1. orthorhombic titanium disilicide in Fddd, #70, freestanding 2.98 nm (001) film, 14-atomic-layer slab with an ordered overlayer of 5.1 H atoms per nm² adsorbed on its upper surface, axes chosen so that a < b < c: RPBE on rescaled r²SCAN geometries (remark: not checked against measurements) adsorption energy per H atom relative to ½ H2 (negative = bound, no ZPE) -0.02 eV